[PBEsol] PtCo₃Fe₂ [P3̄m1, trigonal]: magnetization M = 1.75 μB/atom
[HISS] ZnBi2O4 [C2/m]: theoretical direct band gap = 3.659 eV
[r²SCAN+rVV10] Rh₅Y₂P₂ [P4/mmm, tetragonal]: ΔHf = -1.08 eV per atom
[HSE03] Hf3Ge2 [P4/mbm]: average volume per atom = 18.9 A^3/atom
[MS2] Pt₂WS₄Se₂ [P3m1, trigonal]: 589 nm reflectivity = 37.11 %, n at 589 nm = 3.420, k at 589 nm = 1.489, n at 193 nm = 2.201, k at 193 nm = 1.736
[LDA] Li₂CN₂ [I4/mmm, tetragonal], under biaxial strain of -1% in the (001) plane: static εr = 5.0
[HSE06] MnMgF₆ [Fm3̄m, cubic], 90° spin spiral: highest spin moment of any atom = 2.821 μ_B
[HSE06] Hg₄Au₃AgS₄ [P1̄, triclinic], under biaxial strain of +3% in the (100) plane: average volume per atom = 27.2 A^3/atom
[r2SCAN] Zr₈C₄O [P4̄m2, tetragonal], under biaxial strain of +0.5% in the (001) plane: theoretical Eg = 0.00 eV
[PET-OMAD-S+D3(BJ) (machine-learned potential)] Al2SeSCl2 [Pm]: ΔHf = -1.23 eV per atom
[r2SCAN] BaAl4O7 [C2/c]: CBM effective mass = 0.43 m_e
[MS-PBEl] SrP [P6₃/mmc, hexagonal], initialized in the NiAs-type phase: DOS within ~0.2 eV of EF = 1.092 states/eV per atom, mean Fermi velocity ⟨vF⟩ = 3.193 10⁵ m/s